Computed values

At the r²SCAN level, orthorhombic Co3Pd2Ni [Imma] shows a D(E) averaged from about 0.4 eV below to about 0.4 eV above EF of 0.800 states/eV per atom, a spin polarization near the Fermi level of -66.12 % and a maximum local spin moment of 2.136 μ_B. According to GGA-PBEsol, rhombohedral PdNi5Te6Se2 [R3m] (at p = 1 GPa) has a D(E) averaged from about 0.4 eV below to about 0.4 eV above EF of 0.592 states/eV per atom.